PBE predicts that Zr3Pd3Bi4 in #220 has a magnetization M of 0.00 Bohr magnetons per atom. r2SCAN predicts that YB2C in #55 has a formation enthalpy of -0.61 eV atom⁻¹. r2SCAN gives orthorhombic TlF in #57 a ρ_calc of 8.47 g cm⁻³, an energy relative to competing phases of -223 meV per atom and a cohesive energy (E_coh) of 3.36 eV atom⁻¹. As measured, it has a density of 8.23 g/cm³ (277 K) and a cohesive energy of 3.02 eV per atom (heats of formation). r2SCAN+rVV10 gives Rb2YBiS4 in #10 a formation enthalpy of -1.56 eV atom⁻¹.